First-principles data

| compound | symmetry | theory | result |
|---|---|---|---|
| B2 VRu | No. 221 | DFT-r2SCAN | mean Bader atomic volume of vanadium 9.3 Å^3; mean Bader atomic volume of ruthenium 17.6 Å^3 |
| Mg3Sb2 | P-3m1 | r2SCAN+rVV10 shifted to the HSE06 gap | calculated absorption edge offset above E<sub>g</sub> 1.30 eV; optical absorption edge at 10 μm⁻¹ (direct transitions only) 2.11 eV; direct optical absorption coefficient α at λ = 589 nm 9.9 per μm; limiting efficiency of a 0.5-micrometre-thick solar cell based on the direct absorption spectrum 4.9 % |
| ZrRhAs | No. 216 | DFT-HSE06 | calculated energy band gap 1.72 eV |
| half-Heusler LuPdBi | F-43m | DFT-HSE06 | calculated energy band gap 0.00 eV |
| BiNi2BP2O10 | P21/m | r2SCAN+U | B<sub>0</sub> 121 GPa |
| Sc<sub>2</sub>VPt<sub>9</sub> | No. 123 | DFT-r2SCAN | average spin moment m<sub>s</sub> per V site including the moments it induces 0.95 μ_B |
| Zr<sub>2</sub>FePtSb<sub>2</sub> | No. 122 | DFT-r2SCAN | heat of formation -0.83 eV per atom |
| Sr<sub>2</sub>Pd<sub>3</sub> | No. 71 | DFT-r2SCAN | mean atoms-in-molecules (AIM) charge on Sr 1.33 e; mean atoms-in-molecules (AIM) charge on Pd -0.88 e |
| Ta<sub>2</sub>CoP | No. 11 | DFT-r2SCAN | Curie point 60 K; magnetic ordering temperature in the mean-field approximation 81 K; Weiss temperature 81 K; magnon band width 138 meV |
| Sn<sub>2</sub>SbSe | No. 123 | r2SCAN+rVV10 | partial DOS of Sn 5s states at E<sub>F</sub> per eV and Sn atom 0.14; partial DOS of Sn 5p states at E<sub>F</sub> per eV and Sn atom 0.26; partial DOS of Sb 5s states at E<sub>F</sub> per eV and Sb atom 0.043; partial DOS of Sb 5p states at E<sub>F</sub> per eV and Sb atom 0.49; partial DOS of Se 4p states at E<sub>F</sub> per eV and Se atom 0.18 |
| LiYCuIn | F-43m | DFT-r2SCAN | bare conduction-electron plasma energy E<sub>p</sub> 1.72 eV; ħω of the lowest plasmon 12.67 eV; interband absorption edge 0.55 eV; solar absorptance α<sub>s</sub> (opaque) 52 %; daylight transmittance of a 10 nm film 29 %; mean interband ε″ (800–2500 nm) 23 |
| KMo<sub>3</sub>Se<sub>3</sub> | No. 176 | DFT-r2SCAN | Mo–Se nearest-neighbor distance 2.63 Å; K–Se nearest-neighbor distance 3.49 Å |